Simulation summary

r2SCAN meta-GGA run on corundum (Al2O3), lithium-on-aluminum substitution (Li_Al), total spin moment of 2 μB in the +2 charge state and 1 μB in the +1 charge state (remark: the spin is unsure; one charge would lose its carrier to a band; this method missed its lab check) finished: trap level Et − Ev (2+/+) = -0.24 eV, trap depth Ec − Et (2+/+) = 7.40 eV
HSE06 hybrid DFT run on monoclinic HfO2 (space group P2_1/c, No. 14), yttrium–nitrogen defect pair (Y_Hf–N_O), charge-state-specific ground-state geometry (remark: not checked against measurements) finished: trap level Et − Ev (4+/3+) = 0.70 eV, pressure coefficient of the (+4/+3) charge transition level with respect to the valence band edge = -27 meV/GPa, ∂(E_CBM − ε(+4/+3))/∂P = 27 meV/GPa
DD-RSH-CAM run on ordered AlSb0.5As0.5 (space group P-4m2, No. 115), nickel-on-aluminum substitution (Ni_Al), ordered phase of the alloy (remark: spin-orbit coupling matters here, and is left out; may be too deep; less sure for a partly filled d or f shell; this method missed its lab check) finished: trap level Et − Ev (0/-) = 0.33 eV, trap depth Ec − Et (0/-) = 1.09 eV
DD-r2SCAN run on Ge, nickel at a substitutional site (Ni_Ge), charge-state-specific ground-state geometry (remark: the spin is unsure) finished: trap level Et − Ev (-/2-) = 0.39 eV, pressure coefficient of the (-1/-2) charge transition level with respect to the valence band edge = 23 meV/GPa, ∂(E_CBM − ε(-1/-2))/∂P = 26 meV/GPa; vs experiment: Ge (Fd-3m): defect level above the valence band = 0.22 eV (for Ni, double acceptor, first ionization level)
DD-RSH-CAM run on ordered In0.5Al0.5P (space group P-4m2, No. 115), zirconium-on-indium substitution (Zr_In) (remark: less sure for a partly filled d or f shell; a lower state may be missing; this method missed its lab check) finished: trap level Et − Ev (+/0) = 1.55 eV, trap depth Ec − Et (+/0) = 0.83 eV
r2SCAN+rVV10 on r2SCAN geometries run on an extra Sr atom in amorphous sp²-bonded BN, mean over cells' lowest sites (remark: not checked against measurements; the glass is a bond-switching model; charge or spin leaves the guest in some cells; a charge between them is left out, as it didn't stay on the guest) finished: trap level Et − Ev (2+/0) = 1.35 eV
DD-r2SCAN run on alpha-quartz SiO2 (space group P3_221, No. 154), hydrogen–vacancy defect pair (H_i–Vac_O), spin-polarized, total moment 1 μB at charge state 0 and 0 μB at charge state -1, not the lowest-energy structure but a metastable one at charge state 0 (remark: one charge is never the lowest (negative U)) finished: trap level Et − Ev (0/-) = 7.10 eV, trap depth Ec − Et (0/-) = 3.48 eV
HISS run on anatase (TiO2), copper-on-titanium substitution (Cu_Ti), total spin moment of 2 μB in the -1 charge state and 1 μB in the -2 charge state (remark: this method missed its lab check) finished: trap level Et − Ev (-/2-) = 1.91 eV, trap depth Ec − Et (-/2-) = 2.56 eV
r2SCAN with HSE06 band edges run on Si2CN4 (space group Aea2, No. 41), bismuth-on-carbon substitution (Bi_C) (remark: spin-orbit coupling matters here, and is left out; the carriers may be the host's own; a charge may not be stable; the host's gap may be too narrow; this method missed its lab check) finished: trap level Et − Ev (-/2-) = 4.63 eV, trap depth Ec − Et (-/2-) = 1.14 eV
DD-RSH-CAM run on cubic ZnS, interstitial carbon atom (C_i) (remark: a lower state may be missing; a charge may not be stable; this method missed its lab check) finished: trap level Et − Ev (4+/3+) = 0.23 eV, trap depth Ec − Et (4+/3+) = 3.87 eV, trap level Et − Ev (3+/2+) = 0.95 eV, trap depth Ec − Et (3+/2+) = 3.15 eV, trap level Et − Ev (2+/+) = 1.06 eV, trap depth Ec − Et (2+/+) = 3.04 eV
HSE06 hybrid DFT run on WO3 (space group P2_1/c, No. 14), interstitial palladium atom (Pd_i) (remark: a lower state may be missing; less sure for a partly filled d or f shell; a charge may not be stable; the host's gap is unsure; this method missed its lab check) finished: trap level Et − Ev (4+/3+) = 1.51 eV, trap depth Ec − Et (4+/3+) = 1.65 eV, trap level Et − Ev (3+/2+) = 1.70 eV, trap depth Ec − Et (3+/2+) = 1.47 eV
dielectric-dependent range-separated hybrid r2SCAN run on freestanding 1T-HfS2 monolayer with one Ag adatom (remark: a shallow level, mostly set by the cell's size; depends on the cell's size; such values missed their lab check) finished: trap level Et − Ev (+/0) = 2.38 eV, trap depth Ec − Et (+/0) = 0.68 eV, absolute (+1/0) transition level (vacuum level = 0) = -5.12 eV
HISS run on 4H-SiC (space group P63mc), N on C's site next to a vacancy of C, on the hexagonal site of C and the quasi-cubic site of C, net spin 1 μB at charge 0 and 0 μB at charge -1 (remark: this method missed its lab check) finished: trap level Et − Ev (0/-) = 2.43 eV, trap depth Ec − Et (0/-) = 1.25 eV
DD-RSH-CAM run on ordered Sc0.125Al0.875N (space group Cm, No. 8), calcium-on-aluminum substitution (Ca_Al), chemically ordered alloy, 2a site, 4 N neighbors, mean bond length 1.91 Å (remark: this method missed its lab check) finished: trap level Et − Ev (0/-) = 1.65 eV, trap depth Ec − Et (0/-) = 4.36 eV
dielectric-dependent range-separated hybrid r2SCAN run on C on S's site beside C on S's site across the layer in free-standing monolayer 2H-MoS2 (remark: such values missed their lab check) finished: trap level Et − Ev (-/2-) = 2.43 eV, trap depth Ec − Et (-/2-) = 0.32 eV, absolute (-1/-2) transition level (vacuum level = 0) = -4.22 eV
HISS run on AlN, platinum-on-aluminum substitution (Pt_Al), total spin moment of 1 μB in the -2 charge state and 0 μB in the -3 charge state (remark: this method missed its lab check) finished: trap level Et − Ev (2-/3-) = 4.92 eV, trap depth Ec − Et (2-/3-) = 1.70 eV
r2SCAN meta-GGA run on C-type Y2O3, yttrium vacancy defect (Vac_Y), Y sublattice position coordinated by 6 O atoms, mean separation 2.28 Å, total spin magnetization 3 μB (charge state +2), 2 μB (charge state +1) (remark: the spin is unsure; one charge would lose its carrier to a band; this method missed its lab check) finished: trap level Et − Ev (2+/+) = -0.08 eV, trap depth Ec − Et (2+/+) = 4.75 eV
r2SCAN+rVV10 + SOC run on Fe substituting for Pd in freestanding pentagonal-structured monolayer PdSe2 (remark: such values missed their lab check) finished: trap level Et − Ev (+/0) = -0.14 eV, trap depth Ec − Et (+/0) = 1.74 eV, absolute (+1/0) transition level (vacuum level = 0) = -5.74 eV, trap level Et − Ev (0/-) = 1.78 eV, trap depth Ec − Et (0/-) = -0.18 eV, absolute (0/-1) transition level (vacuum level = 0) = -3.82 eV
dielectric-dependent range-separated hybrid r2SCAN run on Al_Sn in free-standing puckered monolayer SnSe (remark: the same atoms are lower as another defect; such values missed their lab check) finished: trap level Et − Ev (0/-) = 1.46 eV, trap depth Ec − Et (0/-) = 0.73 eV, absolute (0/-1) transition level (vacuum level = 0) = -3.62 eV
DD-RSH-CAM run on ordered Ga0.875Al0.125As (space group F-43m, No. 216), platinum-on-gallium substitution (Pt_Ga), chemically ordered alloy, 4a site, 4 As neighbors, mean bond length 2.46 Å (remark: spin-orbit coupling matters here, and is left out; less sure for a partly filled d or f shell) finished: trap level Et − Ev (+/0) = 0.37 eV, trap depth Ec − Et (+/0) = 1.34 eV, trap level Et − Ev (0/-) = 0.81 eV, trap depth Ec − Et (0/-) = 0.90 eV, trap level Et − Ev (-/2-) = 1.30 eV, trap depth Ec − Et (-/2-) = 0.40 eV
DD-RSH-CAM + a hydrogenic model with r2SCAN's band mass run on rhombohedral Bi2Se3, fluorine-on-selenium substitution (F_Se), 6c Wyckoff site, 3 Bi neighbors, mean distance 2.85 Å (remark: spin-orbit coupling matters here, and is left out; this method missed its lab check) finished: trap level Et − Ev (+/0) = 0.75 eV, trap depth Ec − Et (+/0) = 0.00 eV
HSE06 hybrid DFT run on rutile SnO2 (space group P42/mnm), Mg on Sn's site, net spin 1 μB at charge -1 and 0 μB at charge -2 finished: trap level Et − Ev (-/2-) = 1.20 eV, trap depth Ec − Et (-/2-) = 1.66 eV
r2SCAN+rVV10 with HSE06 band edges run on stibnite Sb2S3, interstitial arsenic atom (As_i) (remark: a lower state may be missing; a charge may not be stable; an unsure finite-size correction) finished: trap level Et − Ev (5+/3+) = 0.19 eV, trap depth Ec − Et (5+/3+) = 1.64 eV
r2SCAN meta-GGA run on MgO, nickel-on-magnesium substitution (Ni_Mg), total spin moment of 1 μB in the +1 charge state and 2 μB in the 0 charge state (remark: this method missed its lab check) finished: trap level Et − Ev (+/0) = 0.72 eV, trap depth Ec − Et (+/0) = 4.97 eV
HSE06 hybrid DFT run on ordered Mg0.75Cd0.25Te (space group P-43m, No. 215), iodine-on-tellurium substitution (I_Te), ordered phase of the alloy (remark: spin-orbit coupling matters here, and is left out; the host's gap may be too narrow; this method missed its lab check) finished: trap level Et − Ev (+/-) = 2.63 eV, trap depth Ec − Et (+/-) = 0.12 eV
G0W0@r2SCAN + r2SCAN relaxation energies run on Al7BN8 (space group Cm), Bi on B's site, an ordered alloy (remark: spin-orbit coupling matters here, and is left out; the host's gap may be too narrow; not converged with the cell's size; not checked against measurements) finished: trap level Et − Ev (2+/+) = 1.65 eV, trap level Et − Ev (+/0) = 2.19 eV, trap level Et − Ev (0/2-) = 4.56 eV
DD-RSH-CAM run on CdTe, antimony-on-cadmium substitution (Sb_Cd) (remark: spin-orbit coupling matters here, and is left out; a lower state may be missing) finished: trap level Et − Ev (+/0) = 1.53 eV, trap depth Ec − Et (+/0) = 0.43 eV
r2SCAN+rVV10 + SOC run on Si on Se's site in free-standing monolayer 1T-ZrSe2 (remark: depends on the cell's size; such values missed their lab check) finished: trap level Et − Ev (+/0) = 0.54 eV, trap depth Ec − Et (+/0) = 0.15 eV, absolute (+1/0) transition level (vacuum level = 0) = -5.29 eV
r2SCAN+rVV10 with HSE06 band edges run on 2H-MoSe2 (space group P6_3/mmc, No. 194), palladium-on-molybdenum substitution (Pd_Mo) (remark: less sure for a partly filled d or f shell; a charge may not be stable) finished: trap level Et − Ev (-/2-) = 1.26 eV, trap depth Ec − Et (-/2-) = 0.13 eV
r2SCAN+rVV10 on r2SCAN geometries run on Ru atom inserted into amorphous Ge2As3Se5, averaged over cells with only the lowest-energy site of each counted (remark: not checked against measurements; a learned potential made the glass; the guest binds to a flaw of the glass in some cells; inside a band) finished: trap level Et − Ev (2+/+) = -0.12 eV
r2SCAN with HSE06 band edges run on YAG (Y3Al5O12) (space group Ia-3d, No. 230), interstitial silver atom (Ag_i) (remark: a lower state may be missing; less sure for a partly filled d or f shell; the host's gap may be too narrow) finished: trap level Et − Ev (2+/+) = 1.58 eV, trap depth Ec − Et (2+/+) = 4.67 eV
HSE06 hybrid DFT run on h-BN (space group P6_3/mmc, No. 194), boron vacancy defect (Vac_B), spin-polarized, total moment 1 μB at charge state -2 and 0 μB at charge state -3, not the lowest-energy structure but a metastable one at charge state -3 (remark: an unsure charge correction) finished: trap level Et − Ev (2-/3-) = 4.98 eV, trap depth Ec − Et (2-/3-) = 0.56 eV